First-principles data

| Crystal | Case | Theory | Remark | ETS relative to the separated reactants [eV] |
|---|---|---|---|---|
| amorphous SiO2 with 4.1 OH/nm² | reaction O-H* + HfCp2Cl2 → O-Hf(C5H5)Cl2* + CpH (HfCp2Cl2 = dichlorobis(cyclopentadienyl)hafnium), 1.45 nm² periodic slab model | HSE06-D3(BJ)//r2SCAN+rVV10 | r2SCAN+rVV10 missed its lab check on barriers; a higher saddle may lie on the way; one patch of a glass that a learned potential made; the slab has a lower form | 0.12 |